First-principles data

SiO₂(101) (α-cristobalite, single SiOH: 4.9 nm⁻²), surface O atom (bonded to H and Si, and to Al of the adsorbate; level with the adsorbate-free surface's top heavy atom) beside intact adsorbed AlMe, surface coverage 0.61 nm⁻² by PBEsol ΔSCF on r2SCAN+rVV10 geometries (remark: its lab check passed, but had no case like this) → E_B(O 1s) (adsorbate-free surface E_vac = 0, calibrated to one experimental line) 538.99 eV, O 1s relative binding energy (substrate line set to zero) 1.05 eV
amorphous Al2O3 with 7.2 OH per nm², O atom (bonded to C, and to Al of the surface) of intact adsorbed CoCp(CO)2, coverage 0.90 per nm² by PBEsol ΔSCF on r2SCAN+rVV10 geometries (remark: its lab check passed, but had no case like this; one small patch, and a learned potential made the glass; the surface is metastable, as it has a lower form) → E_B(O 1s) (adsorbate-free surface E_vac = 0, calibrated to one experimental line) 539.19 eV, O 1s relative binding energy (substrate line set to zero) 3.15 eV